First-principles data

According to PBEsol ΔSCF on r2SCAN+rVV10 geometries, a surface Ir atom (bonded to 9 Ir, and to O of the adsorbate; level with the adsorbate-free surface's top heavy atom) beside intact adsorbed H2O on uncovered (111) face of iridium (coverage = 0.98/nm2) has an Ir 4f7/2 core-electron binding energy (CEBE) from E_F on a scale anchored to one measured line of 60.64 eV and an Ir 4f7/2 CLS relative to the substrate component of -0.17 eV.